DFT results

Q: What does ωB97M-V//ωB97X-D3(BJ) give for the gas-phase fragmentation of precursor ion [GaH2(NH3)]⁻ (a loose complex) to product ion [GaH2]⁻ by neutral loss of NH3 (remark: not checked against measurements)?
A: The 0 K dissociation energy is 0.26 eV.

Task: estimate the PBEsol on r2SCAN+rVV10 geometries result for a slab model of the tetragonal HfO2 (101) surface (P42/nmc, free-standing, 6 cation layers) (indexed to lattice parameters 3.6, 3.6 and 5.2 Å, clean slab, each 45 Å² surface cell containing 1 O vacancy and 1 Be on outermost-layer Hf sites) (remark: not checked against measurements; the doped film is only metastable).
Answer: solution energy (taking up wurtzite BeO and giving off monoclinic HfO2) 0.924 eV per Be and doping-induced change in the vacuum level difference (dopant-side surface minus opposite surface) 0.04 eV

Task: estimate the PBEsol on HSE06 geometries result for As on O's site in beta-Ga2O3 in C2/m (charge 0, spin 1/2, on the O site with 3 Ga at a mean 1.91 Å, about Cs symmetry, nucleus: Ga with 3 O at 1.83 to 1.84 Å and 1 As at 2.26 Å, 2.26 Å from the atom with the most spin) (remark: this charge is never the stable one).
Answer: nuclear quadrupole coupling constant (NQCC) of gallium-69 -5.90 MHz and local spin population from Voronoi analysis 0.011 electrons

Task: estimate the r2SCAN+rVV10 result for a freestanding ZnO thin film with (0001) orientation and 4 cation layers derived from the wurtzite structure (P63mc) ((2×2) surface cell of 36 Å², F⁻ added to the positive face and H⁺ to the negative face, 2 of each) (remark: not checked against measurements).
Answer: cation layer 1–2 spacing (numbering from the +P face) 2.603 angstrom, cation layer 2–3 spacing (numbering from the +P face) 2.604 angstrom and cation layer 3–4 spacing (numbering from the +P face) 2.615 angstrom